Simulation summary

HSE predicts that the H_i-V_N complex in beta-Si3N4 (charge -3, spin 1/2, on the N site with 3 Si at a mean 1.74 Å, about Cs symmetry, nucleus: N with 3 Si at 1.71 to 1.83 Å, 3.63 Å from the atom with the most spin, mean of 2 alike) has a site-projected net spin of p character (PAW sphere) of 0.016 electrons.

HSE predicts that interstitial Mo in monoclinic HfO2 (P21/c) (charge +3, spin 1/2, about C1 symmetry, nucleus: O with 1 Mo at 2.09 Å, 3 Hf at 2.10 to 2.28 Å and 1 O at 2.40 Å, 2.09 Å from the atom with the most spin) has a site-projected net spin of p character (PAW sphere) of 0.013 electrons.